{"compound": "(10-10)-oriented CoAuS2 surface", "space_group": "R-3m", "system": "film thickness 5.7 Å", "method": "PBEsol+DMFT", "maximum dynamically screened moment of a d shell in the paramagnetic state [μ_B]": 0.349, "largest instantaneous d-electron local moment [μ_B]": 1.428, "quasiparticle mass enhancement": 1.374}
{"compound": "NiSe", "space_group": "R-3m", "system": "freestanding sheet, 4L", "method": "PBEsol+DMFT", "maximum dynamically screened moment of a d shell in the paramagnetic state [μ_B]": 0.104, "largest instantaneous d-electron local moment [μ_B]": 1.073, "quasiparticle mass enhancement": 1.344}
{"compound": "(100)-oriented PdPtFeV surface", "space_group": "I-4m2", "system": "film thickness 5.6 Å", "method": "PBEsol+DMFT", "maximum dynamically screened moment of a d shell in the paramagnetic state [μ_B]": 2.776, "largest instantaneous d-electron local moment [μ_B]": 3.070}
{"compound": "Sn4Co", "space_group": "Ccce", "method": "PBEsol+DMFT", "maximum dynamically screened moment of a d shell in the paramagnetic state [μ_B]": 0.089, "largest instantaneous d-electron local moment [μ_B]": 1.354, "quasiparticle mass enhancement": 1.143}